DFT results

Crystal	Space group	Case	experiment	Theory	Result
ordered Hf0.75Zr0.25O2	I-42m, No. 121	ε_[001] = -2%, uniaxial	-	GGA-PBEsol	a 5.047 angstrom; c lattice constant 10.08 angstrom; ρ 9.761 g/cm³; mean nearest-neighbor separation 2.068 angstrom; shortest center-to-vertex distance in the O coordination polyhedron 2.064 angstrom; longest O–neighbour distance in the first coordination sphere 2.569 angstrom
Rb2WCl6	Fm-3m	-	formation enthalpy = -1429 kJ/mol (single crystal, 298 K)	GGA-PBE	formation enthalpy -1.39 eV per atom
W2Se3Te	P3m1	+3% biaxial strain in the (0001) plane	-	rev-vdW-DF2	energy relative to the unstrained structure 23.22 meV atom⁻¹; mean in-plane normal stress in the tension-positive convention 5.503 GPa
ordered InTe0.25Se0.25S0.5	R3m, No. 160	-	-	DFT-LDA	formation enthalpy -0.49 eV per atom